Simulation summary

crystal  symmetry  case  measured  method  remark  result
Zn5Cd3S5Se3  P3m1  -  -  LAK  -  calculated lowest direct bandgap 1.913 eV
double perovskite NbScBa2O6  -  external pressure of 8 GPa  -  PBE0  -  calculated energy gap 5.1 eV
D03 GaFe3  -  -  ordered moment = 2.18 μB (for Fe, 298 K, site D)  HSE06  -  near-Fermi-level density of states (DOS, window half-width ≈ 0.2 eV) 0.355 states/eV per atom; spin polarization around the Fermi energy -39.07 %; largest local spin magnetic moment μ_spin 3.211 Bohr magnetons
CuIr2ScB2  Cmmm  -  -  r2SCAN+D3(BJ)-ATM  -  formation energy -0.5 eV/atom
In3AlP3As  Pm  -  -  PBEsol  -  calculated energy gap 0.8 eV
LuNaO2  P63/mmc  external pressure of 6 GPa  -  HSE06+BSE  -  real part of the complex refractive index at 589 nm with excitonic effects 1.998
CuPdTa  P-6m2  -  -  r2SCAN+rVV10  -  volume per atom 14 Å³/atom
Sn2AuAg2  P3m1  using the Pd2AuSn2 cell parameters  -  SOGGA  -  near-Fermi-level density of states (DOS, window half-width ≈ 0.2 eV) 0.332 states/eV per atom
CaCl2-type RuO2  Pnnm  -  -  TM  -  near-Fermi-level density of states (DOS, window half-width ≈ 0.4 eV) 0.644 states/eV per atom
MgCaH2N2  Pnnm  -  -  RPA@r2SCAN  doubtful: the cell and its end members may not have kept one structure  ΔE_mix vs. Ama2 MgHN and Ama2 CaHN 91.36 meV/atom
ZrSr6O8  Fm-3m  external pressure of 6 GPa  -  PET-OMat-S+D3(BJ) (machine-learned potential)  -  direction-averaged lattice contribution to the thermal conductivity at room temperature 7.948 W/m-K; mean κ_lat of the monoisotopic crystal at room temperature 7.981 W/m-K
Rh3IrCr4  I4/mmm  -  -  LAK  doubtful: it includes the strain energy of another functional's geometry  ΔE_mix vs. P4/mmm CrRh and P4/mmm CrIr -8.023 meV/atom